Calculated properties

When an O atom (neighbours Ga at 1.89 Å (which has 4 O), Zn at 2.00 Å (3 O), In at 2.10 Å (6 O); 3.55 Å from the defect) at an O vacancy holding one H (charge -1; as H on metal; the missing O was bonded to 2 In and 2 Zn; nearest metals Zn at 1.8 Å, In at 2.1 Å, Zn at 2.1 Å, In at 2.4 Å and Ga at 3.3 Å) in amorphous InGaZnO4 (cooled at 270 K/ps) is calculated with r2SCAN ΔSCF (remark: not checked against measurements; a learned potential made the glass; it may ionize in a larger cell; metals trap two of the electrons, and in HSE06 such forms are almost never as stable as charge +1; without the cell's charged background, about 0.2 eV higher per unit of positive charge), the oxygen 1s core-level binding energy minus its mean value in the film without defects is -1.08 eV.